Computed values

Compound; Space group; System; Theory; Remark; Result
GaTa4Se8; F-43m; r2SCAN structure; DFT (r2SCAN); -; product of bulk resistivity and electron mean free path, ρ₀λ, for constant mean free path 48.1 ×10⁻¹⁶ Ω m²
the aqueous cleavage of the Ge-Si bond of Ge(SiH3)(OH)2-SiH3 (a cluster model of SiGe) by F⁻; -; 2 further explicit waters, etchant at 1 mol/L, an alternative to the lowest path found, direct path with no adduct; ωB97M-V/SMD//B3LYP-D4; "this method missed its lab check; rough, as a constrained structure stands in for a saddle; ωB97M-V's barriers for Ge and SiGe are far above those from measured etch rates"; largest free energy barrier at 25 °C measured from the reactants or any preceding minimum 107.5 kJ/mol
c-silicon; -; nearest-neighbor Sb_{Si}–C_{i} pair, charge 0, Cs symmetry, local vibrational mode: the highest of 3; DFT (r2SCAN); -; change in harmonic wavenumber when the defect's carbon-12 atom is replaced by carbon-13 -32.6 cm^-1
amorphous form of InGaZnO4; -; "Zn atom (bonded to 4 O; 3.14 Å from the defect) at interstitial H (charge -1; as a hydroxyl; nearest metals Ga at 2.4 Å, In at 2.5 Å, In at 2.7 Å, In at 2.9 Å and In at 3.1 Å)"; LAK on r2SCAN geometries; "such values missed their lab check; a learned potential made the glass; metals trap two of the electrons, and in HSE06 such forms are almost never as stable as charge +1; includes a lasting rearrangement of the glass"; ⁶⁷Zn quadrupolar coupling constant C_Q 30.6 MHz
Sc-for-Ga and O-for-N co-substitution pair at the (21-30) 180° domain wall of wurtzite-structure GaN; -; IDB* wall with one kink per 2.5 unit cells, moving by kink propagation, q = +1, defect sites (0.333, 0.667, 0) and (-0.333, 0.333, 0) in the non-polar parent cell, wall area per defect 87 Å²; r2SCAN on r2SCAN+rVV10 geometries; "not checked against measurements; uncorrected for its images' field, which can attract the wall"; "defect–wall interaction energy, with attraction counted as positive 0.275 eV; magnitude of ΔE between the domains on either side of the wall 0.000 eV"
clean Si0.75Ge0.25(001)-2×1; -; reaction SiH4(g) → SiH3* + H* (dissociative adsorption) at the two atoms of one dimer (bare Si and bare Si), 2.41 nm² cell; r2SCAN+rVV10; one random arrangement of the alloy; "length of the newly formed Si-Si bond in the product 2.34 Å; H-Si bond length of the newly formed bond in the product 1.49 Å"
gas-phase dissociative electron attachment e⁻ + TaF5(OMe2) → TaF5⁻ + Me2O; -; -; PBE0-D3(BJ)//ωB97X-D3(BJ); not checked against measurements; thermochemical onset at 0 K -0.10 eV
gaseous SnMe2(CH2tBu); -; name: dimethyl(neopentyl)tin; ωB97M-V//ωB97X-D3(BJ); not checked against measurements; adiabatic electron affinity 1.66 eV
model native oxide of Mo: a-MoO3, 4.1 OH nm⁻²; -; H2 adsorbed, A = 1.46 nm², P = 10 Pa; transition-state theory on HSE06-D3(BJ)//r2SCAN+rVV10; "not checked against measurements; one patch of a glass that a learned potential made"; log10 θ_eq of the intact molecule at 250 °C, neglecting reactions -7.5
adsorbed CO2 on Mo(110) with preadsorbed O at 10.7 atoms/nm²; -; slab cell with a surface area of 1.12 nm²; rev-vdW-DF2; the layer has a lower arrangement that the search missed; "shortest C–Mo bond length between adsorbate and surface 2.18 Å; shortest O–Mo bond length between adsorbate and surface 2.19 Å; maximum O-C bond length within the adsorbate 1.32 Å"
freestanding ZrO2 membrane with (100) faces and 6 cation layers, derived from the monoclinic P21/c polymorph; -; before adsorption; r2SCAN+rVV10; this method missed its lab check; "deviation of the cation interplanar spacing d_1,2 from its bulk value (planes indexed from the surface, averaged over the two film surfaces) -2.1 %; deviation of the cation interplanar spacing d_2,3 from its bulk value (planes indexed from the surface, averaged over the two film surfaces) 0.3 %; deviation of the cation interplanar spacing d_3,4 from its bulk value (planes indexed from the surface, averaged over the two film surfaces) -0.3 %"
a-SiO2 (4.1 OH/nm²); -; reaction O-H* + SiH2Me2 → O-SiHMe2* + H2 (first ligand exchange), A_cell = 1.45 nm²; transition-state theory on r2SCAN+rVV10; "this method missed its lab check on barriers; one patch of a glass that a learned potential made"; "log_10 r for barrier crossing from the gas phase (r in s⁻¹ per unoccupied site, p = 1 Torr, T = 100 °C) -10.2; log_10 r for barrier crossing from the gas phase (r in s⁻¹ per unoccupied site, p = 1 Torr, T = 200 °C) -7.8; log_10 r for barrier crossing from the gas phase (r in s⁻¹ per unoccupied site, p = 1 Torr, T = 300 °C) -6.2; log_10 r for barrier crossing from the gas phase (r in s⁻¹ per unoccupied site, p = 1 Torr, T = 400 °C) -5.0; log10 of the first-order rate constant in s⁻¹ for barrier crossing from the adsorbed state at 100 °C -6.7; log10 of the first-order rate constant in s⁻¹ for barrier crossing from the adsorbed state at 200 °C -2.7"
SiO2 on Si0.75Ge0.25(001) strained to Si; -; "Si atom (bonded to 4 O at 1.59 to 1.73 Å; 2.4 Å from the defect's centre; 1.5 Å into the amorphous SiO2 from the interface) at interstitial H (charge +1; 1.4 Å into the amorphous SiO2 from the interface) in a stack"; HSE06 ΔSCF; "atoms' shifts narrowly missed their lab check; one small model of the interface; the alloy is an ordered stand-in; the frozen core made Si's shifts 12% too large in test molecules"; E_B(Si 2p, with defect) − E_B(Si 2p, same atom without defect) 1.35 eV
amorphous In-Ga-Zn oxide (In:Ga:Zn = 1:3:2); -; O atom (bonded to 1 In, 1 Ga and 1 Zn at 1.83 to 2.07 Å), defect-free, quenched sample 5; LAK on r2SCAN geometries; "such values missed their lab check; a learned potential made the glass"; ¹⁷O quadrupole coupling C_Q (eQV_zz/h) 4.90 MHz
P21/c ZrO2 co-doped with 12.5% La and 6.25% Ge on the cation sublattice, charge-compensated by vacancies on 3.12% of O sites; -; zero external stress, random alloy modelled by one Zr26La4Ge2O62 SQS; DFT (LDA); not checked against measurements; ε_∞ (mean) 5.17
gaseous Zn(nBu); -; name: butylzinc; binary-encounter-Bethe (BEB) theory on Hartree-Fock orbitals with an ωB97M-V threshold; not checked against measurements; "maximum total EI cross section 14.1 Å²; electron energy at the peak of the ionisation cross section 72 eV"
Me-amd adsorbed on Cu(111); -; Me-amd: N,N'-dimethylacetamidinate; rev-vdW-DF2; this method missed its lab check; formation energy relative to CH4(g), NH3(g) and H2(g) 3.78 eV
amorphous indium gallium zinc oxide (In:Ga:Zn = 2:1:3 in atomic ratio) with interstitial hydrogen; -; -; HISS; "a learned potential made the glass; not checked against measurements"; standard deviation across samples of the (+1/-1) charge transition level, using the most stable site for each charge state (hydride only for charge -1) 0.10 eV
polar orthorhombic (Pca21) ZrO2 with Sc on 12.5% of the cation sites and Ta on 12.5% of the cation sites; -; stress-free, one quasi-random Zr24Sc4Ta4O64 cell; hybrid DFT (HSE06); -; "mean strain-clamped static permittivity, electronic plus ionic 25.2; static dielectric constant along the long a axis at fixed strain 21.3; static dielectric constant along b at fixed strain 27.3; static dielectric constant along the polar c axis at fixed strain 26.9"
gas-phase dissociative electron attachment e⁻ + Co(C2Me2)(CO)(NO) → Co(C2Me2)(NO)⁻ + CO; -; C2Me2: 2-butyne; B2GP-PLYP-D3(BJ)//ωB97X-D3(BJ); not checked against measurements; thermochemical onset at 0 K 0.78 eV
gas-phase dissociative ionization e⁻ + HfCl4(OMe2) → HfCl4 + Me2O⁺ + 2 e⁻; -; -; B2GP-PLYP-D3(BJ)//ωB97X-D3(BJ); not checked against measurements; thermochemical onset at 0 K 10.65 eV
reaction IrCl(CO)3(g) + 1/2 SiH(CH3)3(g) → Ir(s) + 1/2 SiCl(CH3)3(g) + 3 CO(g) + 1/2 HCl(g); -; -; ωB97M(2) with measured sublimation enthalpies; the same calculation in ωB97M-V missed its lab check; ΔH(298 K) of reaction 1.28 eV
gaseous ZrS; -; name: zirconium monosulfide; ωB97X-D3(BJ); a ground state's spin is unsure; "Hirshfeld charge on Zr 0.37 e; Hirshfeld charge on S -0.37 e"
homogeneous gas-phase protolytic reaction between RhCl3 and N2H4 producing Rh(NH2NH)Cl2 and HCl; -; -; ωB97M-V//ωB97X-D3(BJ); -; "Eckart transmission coefficient for the highest-energy transition state at 100 °C 1; Eckart transmission coefficient for the highest-energy transition state at 200 °C 1; Eckart transmission coefficient for the highest-energy transition state at 300 °C 1; Eckart transmission coefficient for the highest-energy transition state at 400 °C 1"
reaction H2SO4(g) + e⁻ → H⁺(g) + HOSO3⁻(g) + e⁻; -; parent molecule: sulfuric acid; B2GP-PLYP-D3(BJ)//ωB97X-D3(BJ); not checked against measurements; thermochemical onset at 0 K 13.40 eV
Al-doped tetragonal (P42/nmc) Hf0.5Zr0.5O2 with Al on 6.25% of cation sites and compensating vacancies on 1.56% of O sites; -; 0% biaxial strain relative to the polar phase's (111) plane, lowest-energy orientation for this phase, one Hf15Zr15Al2O63 SQS cell; r2SCAN+rVV10; the tetragonal cell is distorted, and is tetragonal only on average; "volume per cation 33.38 Å³; mean of the two in-plane normal stresses (positive in tension) 2.1 GPa"
α-germanium telluride; -; Co_{i} center, dopant-favourable growth limit, μ_Co − μ_Co(elemental) = -0.57 eV; r2SCAN+rVV10 with HSE06 band edges; "a lower state may be missing; the defect may not keep this charge in a larger cell; not checked against measurements"; defect formation energy ΔH_D,q (q = -2, E_F = E_V) 3.22 eV
gas-phase reaction SiPh(OMe)3 → SiHPh(OMe)2 + HCHO; -; -; CCSD(T)//PBE0-D3(BJ); not checked against measurements; one-step enthalpic barrier at 298 K 313.9 kJ/mol
bare Ru(0001); -; "MoO2Cl2 adsorbed on a full inhibitor layer of butanal (bound by butanal → C4H7O* + ½ H2; 3.8 per nm²), less one molecule per cell,, 1.57 nm² cell"; transition-state theory on r2SCAN+rVV10; "not checked against measurements; with estimated vibrations"; "Arrhenius activation energy for molecular desorption (400 °C) 3.15 eV; log10 of the pre-exponential for desorption of the adsorbed molecule without reaction, in s⁻¹, at 400 °C 17.4; common logarithm of k_des in s⁻¹ for the molecularly adsorbed species leaving intact at 250 °C -13.0; common logarithm of k_des in s⁻¹ for the molecularly adsorbed species leaving intact at 400 °C -6.2; common logarithm of k_des in s⁻¹ for the molecularly adsorbed species leaving intact at 550 °C -1.9"
Rh(111) with 1/4 ML of substitutional Ti in the topmost layer; -; -; DFT-PBEsol; the added element's arrangement is assumed; "ε_d (surface-layer Rh, E_F = 0) -1.82 eV; ε_d (surface-layer Ti, E_F = 0) 0.67 eV"
unimolecular decomposition of the free SnCl(OH)3 cation to Cl + Sn(OH)3⁺; -; -; ωB97M-V//ωB97X-D3(BJ); not checked against measurements; D(0 K) 1.05 eV
regular Si-Si bond near the SiO2/Si(110) interface (model 2); -; 1.8 Å into the Si from interface 2, at a site bonded to 1 O + 3 Si; TASK; "one site in one model; shallow levels aren't counted"; charge state of lowest formation energy over the whole Si band gap 0.00 e